First-principles data

Decohesion at a (0001) layer of palladium atoms substituting for ruthenium in Ru (space group P63/mmc, No. 194) (3.95 Pd per nm² or 1 per 4 primitive cells of the plane, neutral cell, cut between atomic planes 2.13 Å apart) was studied in RPBE on rescaled r²SCAN geometries (remark: not checked against measurements), where its change in work of separation per Pd solute atom vs. the undoped crystal, without surface relaxation equals -0.93 eV, its peak cohesive stress in unrelaxed cleavage, approximated by the stress at r2SCAN's peak-stress opening equals 31.7 GPa and its relative change in peak traction compared with the pure crystal, estimated at the r2SCAN peak opening equals -9.1 %.